the reaction AlH3Cl* + MoO2Cl* → MoHO2Cl* + AlH2Cl* on Mo(110)
functional: RPBE//rev-vdW-DF2
remark: a bond is so stretched that an adsorbate may be little more than its pieces; the barrier may be far too high, as the path may not begin at the reactant's lowest pose; the path may not begin at the reactant's pose; only an estimate, as no saddle converged
activation barrier from the separately adsorbed reactants: 0.93 eV

CH3C(C)C(CH)CH3* + O* -> CH3C(C)C(C)CH3* + OH* on Ru (10-11)
functional: optB88-vdW//rev-vdW-DF2
remark: the same calculation in rev-vdW-DF2 missed its lab check
activation barrier from the separately adsorbed reactants: 1.42 eV

reaction Rh(acac)(CO)2* + O* → Rh(CH3C(O)CHC(CH2)O)(CO)2* + OH* on Rh(111), acac: acetylacetonate
functional: RPBE//rev-vdW-DF2
remark: the barrier may be too low, as DFT didn't follow the whole path
activation barrier from the separately adsorbed reactants: 0.96 eV

IrCl(CO)3* + Si* -> Ir(CO)3* + SiCl* on Ir (111)
functional: r²SCAN+rVV10//rev-vdW-DF2
remark: the same calculation in rev-vdW-DF2 missed its lab check
activation barrier from the separately adsorbed reactants: 0.55 eV